{"formula": "Th3O2N2Se", "sg": "R-3m", "xc": "r²SCAN+rVV10", "formation energy from the elements [eV per atom]": -2.97}
{"formula": "CoSnY", "sg": "No. 62", "case": "nonmagnetic calculation", "xc": "r2SCAN", "formation energy from the elements [eV per atom]": -0.42}